Computed values

Compound	Method	Remark	Thermochemical threshold energy at 0 K [eV]
gas-phase dissociative electron attachment e⁻ + IrMe(CO)2 → Ir(CO)2⁻ + CH3	ωB97M-V//ωB97X-D3(BJ)	not checked against measurements; unsure, as CCSD(T) disagrees	0.62
gas-phase dissociative ionization e⁻ + Si(iPr)F2 → Si(iPr)F⁺ + F + 2 e⁻	PBE0-D3(BJ)//ωB97X-D3(BJ)	not checked against measurements	13.32
dissociative electron ionisation of an isolated BO molecule (products: B, O⁺, 2 e⁻)	CCSD(T)//ωB97X-D3(BJ)	not checked against measurements	21.70
gas-phase dissociative ionization e⁻ + BMe2I → BMeI⁺ + CH3 + 2 e⁻	PBE0-D3(BJ)//ωB97X-D3(BJ)	not checked against measurements	10.91